{"compound": "LaNbO4", "space_group": "Cmc21", "system": "(100) surface", "method": "r²SCAN", "γ_surf [J/m2]": 1.03}